{"formula": "ordered Cd₀.₅Zn₀.₅GeP₂", "sg": "I4̄", "case": "temperature: 300, carriers: holes, doping: 19", "xc": "r2SCAN meta-GGA", "μh (AMSET, 300 K, second-best axis) [cm²/(V s)]": 243, "relative contribution of polar optical phonons to hole scattering in the pure crystal at 300 K [%]": 87, "hole POP scattering rate at 300 K (undoped crystal) [per ps]": 11.5, "μh (p = 10¹⁹ cm⁻³, 300 K, AMSET) [cm²/(V s)]": 119, "σ (p = 10¹⁹ cm⁻³, 300 K, AMSET) [S/cm]": 190, "maximum p-type power factor along the best axis at 300 K from AMSET [μW/(cm K²)]": 46.7}
{"formula": "TlSbO₃", "sg": "R3̄", "case": "temperature: 300, carriers: holes, doping: 19", "xc": "r2SCAN meta-GGA", "μh (AMSET, 300 K, second-best axis) [cm²/(V s)]": 7, "relative contribution of polar optical phonons to hole scattering in the pure crystal at 300 K [%]": 97, "hole POP scattering rate at 300 K (undoped crystal) [per ps]": 198.6, "μh (p = 10¹⁹ cm⁻³, 300 K, AMSET) [cm²/(V s)]": 13, "σ (p = 10¹⁹ cm⁻³, 300 K, AMSET) [S/cm]": 21, "maximum p-type power factor along the best axis at 300 K from AMSET [μW/(cm K²)]": 5.0}